We ran PBE on ZrHf2TaNbN5 in Imm2 (remark: doubtful: the cell and its end members may not have kept one structure) and found that its ΔE_mix vs. Imm2 ZrHf₂Nb₂N₅ and Imm2 ZrHf₂Ta₂N₅ is -1.977 meV per atom.